Compound, System, Theory, Remark, Initial-state In 1s binding-energy shift (relative to its element's mean in the defect-free film) [eV], Initial-state In 1s binding-energy shift (relative to the same atom without the defect) [eV]
amorphous ternary oxide containing indium and gallium in a mole ratio of 3 to 1, "In atom (bonded to 5 O; 3.42 Å from the defect) at interstitial H (charge -1; as a hydroxyl; nearest metals In at 2.6 Å, In at 2.6 Å, In at 3.2 Å, Ga at 3.2 Å and In at 3.3 Å)", DFT (r2SCAN), "not checked against measurements; a learned potential made the glass; it may ionize in a larger cell; metals trap two of the electrons, and in HSE06 such forms are almost never as stable as charge +1; without the cell's charged background, about 0.2 eV higher per unit of positive charge; with the core hole its sign may differ", 0.16, 0.00
amorphous indium gallium zinc oxide with an atomic ratio of In:Ga:Zn = 1:2:1, "In atom (bonded to 5 O; 3.85 Å from the defect) at an O vacancy holding one H (charge +1; as H on metal; the missing O was bonded to 1 In, 2 Ga and 1 Zn; nearest metals Ga at 1.8 Å, Ga at 2.1 Å, In at 2.2 Å, Zn at 2.4 Å and Zn at 3.6 Å)", DFT (r2SCAN), "not checked against measurements; a learned potential made the glass; without the cell's charged background, about 0.2 eV higher per unit of positive charge; with the core hole its sign may differ", 0.24, -0.04
amorphous InGaZnO₄ with a low mass density of 5.24 g cm⁻³, "In atom (bonded to 4 O; 2.85 Å from the defect) at interstitial H (charge -1; as a hydroxyl; nearest metals Zn at 2.5 Å, In at 2.7 Å, In at 2.9 Å, Zn at 3.0 Å and In at 3.4 Å)", DFT (r2SCAN), "not checked against measurements; a learned potential made the glass; the structure isn't a minimum in HSE06; it may ionize in a larger cell; metals trap two of the electrons, and in HSE06 such forms are almost never as stable as charge +1; without the cell's charged background, about 0.2 eV higher per unit of positive charge; with the core hole its sign may differ", 0.10, -0.08
amorphous In-Zn oxide (In:Zn = 2:1), "In atom (bonded to 5 O; to 6 O without the defect; 3.59 Å from the defect) at interstitial H (charge +1; as a hydroxyl; nearest metals In at 2.6 Å, In at 2.6 Å, Zn at 2.7 Å, Zn at 2.8 Å and Zn at 3.0 Å)", DFT (r2SCAN), "not checked against measurements; a learned potential made the glass; includes a lasting rearrangement of the glass; without the cell's charged background, about 0.2 eV higher per unit of positive charge; with the core hole its sign may differ", 0.00, -0.09
amorphous indium gallium zinc oxide with an atomic ratio of In:Ga:Zn = 5:1:3, "In atom (bonded to 6 O; 2.69 Å from the defect) (the lower in shift of 2 such) at interstitial H (charge +1; as a hydroxyl; nearest metals Zn at 2.2 Å, Ga at 2.5 Å, In at 2.7 Å, In at 2.7 Å and In at 2.7 Å)", DFT (r2SCAN), "not checked against measurements; a learned potential made the glass; the structure isn't a minimum in HSE06; without the cell's charged background, about 0.2 eV higher per unit of positive charge; with the core hole its sign may differ", -0.13, 0.28
amorphous indium gallium zinc oxide with an atomic ratio of In:Ga:Zn = 10:1:1, "In atom (bonded to 5 O; 2.57 Å from the defect) at interstitial H (charge +1; as a hydroxyl; nearest metals In at 2.5 Å, In at 2.6 Å, Zn at 2.8 Å, In at 3.1 Å and Ga at 3.3 Å)", DFT (r2SCAN), "not checked against measurements; a learned potential made the glass; without the cell's charged background, about 0.2 eV higher per unit of positive charge; with the core hole its sign may differ", 0.51, 0.34
amorphous indium gallium zinc oxide with an atomic ratio of In:Ga:Zn = 3:2:1, "In atom (with a share of the trapped electrons; neighbours O at 2.13, 2.23, 2.26 and 2.34 Å; nearest metal In at 2.85 Å; 2.78 Å from the defect) at interstitial H (charge -1; as a hydroxyl; nearest metals Zn at 2.6 Å, Ga at 2.6 Å, In at 2.8 Å, Ga at 2.9 Å and Zn at 3.3 Å)", DFT (r2SCAN), "not checked against measurements; a learned potential made the glass; metals trap two of the electrons, and in HSE06 such forms are almost never as stable as charge +1; includes a lasting rearrangement of the glass; without the cell's charged background, about 0.2 eV higher per unit of positive charge; with the core hole its sign may differ", 0.11, 0.00
amorphous indium gallium zinc oxide with an atomic ratio of In:Ga:Zn = 2:2:1, "In atom (neighbours O at 2.09, 2.14, 2.17, 2.20 and 2.39 Å; nearest metal Ga at 3.08 Å; 3.12 Å from the defect) at interstitial H (charge +1; as a hydroxyl; nearest metals Ga at 2.5 Å, Ga at 2.5 Å, In at 2.6 Å, Ga at 2.7 Å and In at 3.1 Å)", DFT (r2SCAN), "not checked against measurements; a learned potential made the glass; without the cell's charged background, about 0.2 eV higher per unit of positive charge; with the core hole its sign may differ", 0.81, 0.35
amorphous indium gallium zinc oxide with an atomic ratio of In:Ga:Zn = 3:1:2, "In atom (bonded to 5 O; 3.26 Å from the defect) at interstitial H (charge +1; as a hydroxyl; nearest metals In at 2.6 Å, In at 2.6 Å, In at 2.7 Å, In at 3.1 Å and In at 3.3 Å)", DFT (r2SCAN), "not checked against measurements; a learned potential made the glass; without the cell's charged background, about 0.2 eV higher per unit of positive charge; with the core hole its sign may differ", 0.04, 0.05
amorphous indium gallium zinc oxide with an atomic ratio of In:Ga:Zn = 2:1:2, "In atom (bonded to 5 O and 1 H; to 6 O without the defect; 2.15 Å from the defect) at an O vacancy holding two H (charge +2; as one H on metal and a hydroxyl; the missing O was bonded to 2 In, 1 Ga and 1 Zn; nearest metals Zn at 1.9 Å, In at 2.2 Å, Ga at 2.4 Å, In at 2.6 Å and Zn at 3.2 Å)", DFT (r2SCAN), "not checked against measurements; a learned potential made the glass; without the cell's charged background, about 0.2 eV higher per unit of positive charge; with the core hole its sign may differ", 0.58, 0.40
amorphous In-Ga-Zn oxide (In:Ga:Zn = 2:1:1), "In atom (bonded to 6 O; 3.91 Å from the defect) at an O vacancy (charge 0; the missing O was bonded to 1 In, 1 Ga and 1 Zn; nearest metals Zn at 1.5 Å, Ga at 1.7 Å, In at 2.1 Å, Ga at 2.9 Å and Zn at 3.5 Å)", DFT (r2SCAN), not checked against measurements; a learned potential made the glass; with the core hole its sign may differ, -0.74, -0.14
In₂O₃ in the amorphous phase, "In atom (bonded to 5 O; to 6 O without the defect; 3.03 Å from the defect) at interstitial H (charge -1; as H on metal; nearest metals In at 1.9 Å, In at 2.0 Å, In at 2.9 Å, In at 3.0 Å and In at 3.2 Å)", DFT (r2SCAN), "not checked against measurements; a learned potential made the glass; usually not the lowest form at this charge; without the cell's charged background, about 0.2 eV higher per unit of positive charge; with the core hole its sign may differ", 0.13, 0.11
amorphous indium gallium zinc oxide with an atomic ratio of In:Ga:Zn = 4:1:1, "In atom (bonded to 6 O; 3.79 Å from the defect) at interstitial H (charge -1; as H on metal; nearest metals In at 1.8 Å, In at 2.1 Å, Zn at 2.2 Å, Zn at 2.8 Å and Ga at 3.0 Å)", DFT (r2SCAN), "not checked against measurements; a learned potential made the glass; the structure isn't a minimum in HSE06; usually not the lowest form at this charge; without the cell's charged background, about 0.2 eV higher per unit of positive charge; with the core hole its sign may differ", 0.01, 0.02
amorphous In-Ga-Zn oxide (In:Ga:Zn = 4:2:3), "In atom (bonded to 5 O; to 6 O without the defect; 3.09 Å from the defect) at an O vacancy holding two H (charge 0; as two H on metals; the missing O was bonded to 2 In and 2 Ga; nearest metals Ga at 1.7 Å, Ga at 2.2 Å, In at 2.4 Å, In at 2.4 Å and Zn at 3.6 Å)", DFT (r2SCAN), not checked against measurements; a learned potential made the glass; with the core hole its sign may differ, 0.04, 0.03
amorphous In-Zn oxide (In:Zn = 1:1), "In atom (neighbours O at 2.05, 2.09, 2.14, 2.18 and 2.32 Å; nearest metal Zn at 2.99 Å; 2.54 Å from the defect) at an O vacancy (charge +2; the missing O was bonded to 3 In and 1 Zn; nearest metals Zn at 2.1 Å, In at 2.2 Å, In at 2.5 Å, In at 2.7 Å and Zn at 3.4 Å)", DFT (r2SCAN), "not checked against measurements; a learned potential made the glass; without the cell's charged background, about 0.2 eV higher per unit of positive charge; with the core hole its sign may differ", 0.36, 0.47